Calculated properties

Task: estimate the PBEsol ΔSCF on r2SCAN+rVV10 geometries result for a surface Ta atom (bonded to 5 N, and to As of the adsorbate; 0.6 Å below the adsorbate-free surface's top heavy atom; one of 2 alike) beside reacted AsH3 (split into AsH2 (on Ta) and H (on Ta)) on adsorbate-free cubic-phase TaN(100) with structural distortion (at a coverage of 0.65/nm²) (remark: its lab check passed, but had no case like this; the thin slab distorts; the surface is metastable, as it has a lower form; the slab is probably too thin, so it may be 0.4 eV off; its calibration, in a metal, may not carry over; other products may be lower).
Answer: Fermi-referenced Ta 4f7/2 XPS binding energy calibrated to a single measured peak 23.56 eV